DFT results

free-standing (100) slab of polar orthorhombic (Pca21) ZrO2 with 6 cation layers, polar axis [001], H2O-covered surfaces (4 H2O/26 Å² each) | r2SCAN+rVV10 (remark: not checked against measurements; some molecules are loosely bound and turn easily; sensitive to the arrangement of H) | mean cation–O bond length for 2-coordinate O on the higher-vacuum-level side 2.03 Å | average partial charge (Bader) of O with cation coordination number 2 at the higher-vacuum-level termination -1.27 e | mean cation–O bond length for 3-coordinate O on the higher-vacuum-level side 2.14 Å | average partial charge (Bader) of O with cation coordination number 3 at the higher-vacuum-level termination -1.34 e | average bond length d of OH with 2 cation neighbors on the higher-vacuum-level side 2.20 Å | mean Bader charge on OH coordinated to 2 cations on the higher-vacuum-level side -0.70 e
freestanding (100)-oriented monoclinic Hf0.5Zr0.5O2 (P21/c) thin film with a thickness of 8 cation layers, alternating Hf/Zr atomic layers, clean surfaces | r2SCAN+rVV10 (remark: not checked against measurements) | mean bond distance from surface O to its 2 nearest-neighbor cations 1.97 Å | avg. Bader charge of surface O (CN = 2) -1.21 e | mean bond distance from surface O to its 4 nearest-neighbor cations 2.24 Å | avg. Bader charge of surface O (CN = 4) -1.38 e
free-standing (111) slab of polar orthorhombic (Pca21) HfO2 with 5 cation layers, polar axis [001], H2O-covered surfaces (1 H2O/45 Å² each) | r2SCAN+rVV10 (remark: not checked against measurements) | mean cation–O bond length for 2-coordinate O on the negatively polarized surface 1.99 Å | average Bader charge of O bonded to 2 cations at the negative polar face -1.26 e | mean cation–O bond length for 3-coordinate O on the negatively polarized surface 2.12 Å | average Bader charge of O bonded to 3 cations at the negative polar face -1.32 e | mean cation–O bond length for 4-coordinate O on the negatively polarized surface 2.18 Å | average Bader charge of O bonded to 4 cations at the negative polar face -1.33 e